DFT results

Task: estimate the MACE-MPA-0 (machine-learned potential) result for spinel Zr₃N₄.
Answer: longitudinal sound velocity v_l (polycrystalline) 6.738 km s⁻¹, S-wave velocity of the polycrystalline material 3.284 km s⁻¹ and Debye temperature Θ_D from the average sound velocity 458.0 K

Q: What does EAM (force field) give for Au1 Pt7 (space group Fm3̄m, no. 225)?
A: The longitudinal sound velocity v_l (polycrystalline) is 3.985 km s⁻¹, the S-wave velocity of the polycrystalline material is 1.572 km s⁻¹ and the Debye temperature Θ_D from the average sound velocity is 213.7 K.